Simulation summary

Q: What does DFT-PBEsol give for TiRh (#166)?
A: The DOS within ~0.2 eV of EF is 0.981 states/eV per atom and the average vF is 4.293 10⁵ m/s.

Q: What does DFT-PBEsol give for a (101) slab of L10 FePt (17.5-Å-thick slab)?
A: The magnetic moment is 1.63 μ_B/atom.

Task: estimate the DFT-PBE result for a Cu atom occupying a Si lattice site (Cu_Si) (site 1 of 5) in Co2Ni2Si7Ge (#42) (site fraction 1/14).
Answer: ΔE_sub 1.04 eV

Task: estimate the DFT-PBEsol result for a (010) slab of SnHfS3 (#62) (5.5-Å-thick slab) (remark: doubtful: it includes the strain energy of another functional's geometry).
Answer: specific surface energy 0.78 J m⁻²

Q: What does DFT-PBE give for WMn2B4 (#71)?
A: The volume per atom is 8.5 Å³/atom.

Q: What does DFT-PBE give for a (010) slab of Sb4Se3Te3 (#12) (6.2-Å-thick slab)?
A: The work function is 4.81 eV.

Task: estimate the DFT-PBEsol result for a two-dimensional (2D) nanosheet of SnGeSe2.
Answer: electron affinity χ 3.41 eV

Task: estimate the PET-MAD-S 1.6 (machine-learned potential) result for Cs2LiGaH4F2 (C2/m).
Answer: K0 21 GPa